First-principles data

## reactant complex of the gas-phase reaction Mo(N(CH3)2)4 + Si(OH)(NH2)3 → Mo(OSi(NH2)3)(N(CH3)2)3 + HN(CH3)2, singlet; second reactant: a molecular model of a silanol on nitride; surface modeled: silicon nitride
ωB97X-D3(BJ) results
remark: spin-contaminated
Mo-N distance (bond that the reaction breaks): 1.96 Å
Mo-N Mayer bond order (bond that the reaction breaks): 0.79
H-O distance (bond that the reaction breaks): 0.99 Å
H-O Mayer bond order (bond that the reaction breaks): 0.86
Mo-O distance (bond that the reaction forms): 3.77 Å
Mo-O Mayer bond order (bond that the reaction forms): 0.02